Simulation summary

## Ti2N (dititanium nitride) [#136], Au_i center
DFT (r2SCAN) results
magnetic moment of Au: 0.0 μB
relaxation volume: 17.5 Å³
shortest Au-Ti distance: 2.37 Å
shortest Au-N distance: 2.68 Å

## Ti5Si3 (pentatitanium trisilicide) [#193], Au_Ti center, lowest-energy inequivalent site
DFT (r2SCAN) results
magnetic moment of Au: 0.0 μB
relaxation volume: -0.4 Å³
shortest Au-Si distance: 2.55 Å
shortest Au-Ti distance: 3.04 Å

## Ni (nickel) [#225], Au impurity on the (111) surface, surface: vicinal (332) (unreconstructed), step: B (close-packed, triangular microfacet), terrace width: 11.3 Å, line density: 1 Au/7.3 Å of step, site: substitutional Au_Ni (top layer, step foot)
r2SCAN+rVV10 on rescaled PBEsol geometries results
magnetic moment of Au: 0.0 μB

## NiAl (nickel monoaluminide) [#221], vacancy-mediated migration of gold, on the Ni sublattice, in a pair with one Ni vacancy
DFT (r2SCAN) results
magnetic moment of Au (at the transition state): 0.0 μB
relaxation volume (at the transition state): 12.1 Å³
shortest Au-Al distance (at the transition state): 2.55 Å
shortest Au-Ni distance (at the transition state): 2.78 Å